1. MnCrBr4 (space group Fdd2): r2SCAN+U+rVV10 magnetization M 0.67 Bohr magnetons per atom
2. bismuth oxysulfide (space group Amm2): r2SCAN+D4 magnetization M 0.00 Bohr magnetons per atom
3. CsZrTe2 (space group P63/mmc): DFT (r2SCAN) magnetization M 0.00 Bohr magnetons per atom
4. ThCo11 (space group I41/amd): DFT (r2SCAN) magnetization M 1.49 Bohr magnetons per atom